formula & symmetry & system & functional & remark & (0/+) CTL above the VBM [eV] & d(E$_T$ − E$_V$)/dp, +1/0 level [meV/GPa] & ∂(E$_{CBM}$ − ε(+1/0))/∂P [meV/GPa] \\
\hline
BN & F-43m & point defect Mg$_\text{B}$, in its lowest form at each charge & hybrid DFT (HSE06) & one charge would lose its carrier to a band; not checked against measurements & -0.01 & 0 & 4 \\